First-principles data

1. interstitial hydrogen in amorphous InGaZnO₄, Zn–H–In bridge in charge state -1, Zn–H 1.62 Å, H–In 1.99 Å, min. H···O separation 2.59 Å: DFT (r2SCAN) (remark: a learned potential made the glass; this method's wavenumbers just missed their lab check) highest hydrogen mode frequency, harmonic 1578 1/cm, Bader atomic charge of H -0.44 e